First-principles data

* Al4 As3 P1 in R3m, rhombohedral: DFT (LDA) transverse wave speed cT in a polycrystalline solid 3.573 km/s, Debye temperature (elastic) 423.8 K
* Ca1 Cd1 O6 Si2 in C2/c, monoclinic: DFT (LDA) transverse wave speed cT in a polycrystalline solid 3.279 km/s, Debye temperature (elastic) 480.4 K
* Hf2CrN3 in C2/m, C2/m order: MACE-MPA-0 (machine-learned potential) transverse wave speed cT in a polycrystalline solid 2.742 km/s, Debye temperature (elastic) 414.7 K
* Cu4ClI3 in Cm: GFN1-xTB (tight binding) transverse wave speed cT in a polycrystalline solid 1.788 km/s, Debye temperature (elastic) 198.7 K